First-principles data

We ran PBEsol ΔSCF on r2SCAN+rVV10 geometries on a surface Zr atom (bonded to 6 O, and to S of the adsorbate; 1.6 Å below the adsorbate-free surface's top heavy atom) beside intact adsorbed HexSH on (-111)-oriented monoclinic ZrO2 after surface hydroxylation (4.5 × 10¹⁴ OH/cm² in bridging sites) (coverage 0.75 per nm²) (remark: its lab check passed, but had no case like this; at best metastable, as a reacted form is lower; less sure for a transition metal in a compound) and found that its XPS chemical shift of Zr 3d5/2 from the substrate component is -0.27 eV.